low-density a-InGaZnO$_4$ (ρ = 5.24 g/cm³), O atom (neighbours Ga at 1.81 Å (which has 4 O), Ga at 1.85 Å (4 O), In at 2.08 Å (5 O)), undefected host, quenched structure no. 5, broadening width 1 eV, energies corrected to reproduce the experimental peak in ZnO by r2SCAN with half a core hole (remark: such values missed their lab check; a learned potential made the glass) => oxygen K-edge XAS onset (0.25 Mb cross-section threshold) 532.74 eV, spectral centroid E$_c$ of the oxygen K-edge absorption in the range 528 to 548 eV 539.14 eV, energy of the 1st of 3 peaks in the oxygen K-edge X-ray absorption spectrum 535.0 eV, position of the 2nd of 3 oxygen K-edge absorption peaks 538.5 eV, E$_{peak}$ (O K-edge absorption, peak 3 of 3) 543.0 eV